According to DFT-HSE06, a chromium dopant on a hafnium site (Cr_Hf) in monoclinic hafnia (charge +2, spin 1, about C1 symmetry, nucleus: Cr with 6 O at 1.65 to 2.18 Å, part of the defect and with the most spin) (remark: transition-metal guests' couplings missed their lab check; a lower, rearranged state exists; the orbital term is left out, and may be large) has a principal ⁵³Cr hyperfine value (smallest in size) of -0.41 MHz, a principal ⁵³Cr hyperfine value (middle in size) of 3.71 MHz, a principal ⁵³Cr hyperfine value (largest in size) of 42.0 MHz and a core-polarization part of the isotropic ⁵³Cr hyperfine coupling of 33.0 MHz.
According to DFT-HSE06, a chromium dopant on a silicon site (Cr_Si) in 4H-silicon carbide (space group P63mc, hexagonal) (4H polytype, charge 0, spin 1, on the quasi-cubic site of Si, about C3v symmetry, nucleus: Cr with 4 C at 1.94 to 1.97 Å, part of the defect and with the most spin) (remark: transition-metal guests' couplings missed their lab check; the orbital term is left out, and may be large) has a principal ⁵³Cr hyperfine value (smallest in size) of 13.9 MHz, a principal ⁵³Cr hyperfine value (middle in size) of 17.7 MHz, a principal ⁵³Cr hyperfine value (largest in size) of 17.7 MHz and a core-polarization part of the isotropic ⁵³Cr hyperfine coupling of 61.7 MHz.